Simulation summary

compound	space group	method	result
ThNBr	P4/nmm	r²SCAN+rVV10	phonon cut-off frequency ν_max 669 cm^-1; frequency of the uppermost LO branch as q → 0 630 cm^-1; average phonon frequency ⟨ω⟩ 236 cm^-1; Debye temperature from the mean phonon frequency 454 K; widest phononic band gap 153 cm^-1; zero-point energy correction 44.0 meV atom⁻¹
triclinic PdSe₆Br₂	P1̄, triclinic	r²SCAN+rVV10	phonon cut-off frequency ν_max 279 cm^-1; average phonon frequency ⟨ω⟩ 135 cm^-1; Debye temperature from the mean phonon frequency 259 K; widest phononic band gap 31 cm^-1; zero-point energy correction 25.1 meV atom⁻¹; specific heat capacity at constant volume cV (T = 298 K) 0.290 kJ/(kg K)